Computed values

1. Mn4Co8Si2AsP (space group P4/mmm): r²SCAN shear modulus 109 GPa, Young's modulus 282 GPa
2. SnBiLaS₅ (space group #62): r2SCAN+rVV10 volume 23.1 Å³/atom
3. TiSnSi (space group P-1): r²SCAN density 5.57 g/cm³, energy above competing phases 92 meV/atom, cohesive energy 4.64 eV/atom, states at Fermi level 0.42 per eV per atom
4. Cu3GaO6 (space group Pna21): r²SCAN formation energy -0.89 eV/atom
5. MoLiO₂ (space group #227): r2SCAN+U formation energy -2.05 eV/atom
6. W₂Mn₂SrBa₇Li₂Te₂O₂₄ (space group #160): r2SCAN+U theoretical band gap 1.07 eV
7. BaCo4Pt2 (space group P-3): the learned potential PET-OMATPES, at its own relaxed structure and not DFT's volume in a learned potential, at its own relaxed structure 17.39 Å³ per atom, formation energy in a learned potential, at its own relaxed structures -0.336 eV per atom, energy above rivals in a learned potential, at its own relaxed structures 57 meV per atom
8. CrScF₅ (space group #14): r2SCAN+U (remark: the magnetic order is undecided) largest atomic moment 3.06 μB, magnetisation 0.45 T, lead of parallel spins over the best other order 0.0 meV per magnetic atom
9. FeGaB (space group Pnma): r²SCAN magnetic moment 0.00 μB/atom
10. chromium germanium telluride (space group #148): r2SCAN+rVV10 density 5.95 g/cm³, energy above competing phases -44 meV/atom, cohesive energy 3.37 eV/atom [measured: density 6.091 g/cm³ (trigonal, 293 K, calculated from X-ray cell)]
11. Ti₂CN₄ (space group #2): r2SCAN+rVV10 volume 12.4 Å³/atom
12. ScFe₃O₆ (space group #33): r2SCAN+U density 4.60 g/cm³, energy above competing phases 57 meV/atom